Calculated properties

| Compound | System | Theory | Remark | Vertical ionization energy from occupied level 8 (counted from the HOMO, degenerate levels as one) [eV] | Vertical ionization energy from occupied level 9 (counted from the HOMO, degenerate levels as one) [eV] |
|---|---|---|---|---|---|
| gaseous C3H6 | name: propene | G0W0@ωB97X-D3(BJ)//ωB97X-D3(BJ) | not checked against measurements | 22.5 | 25.2 |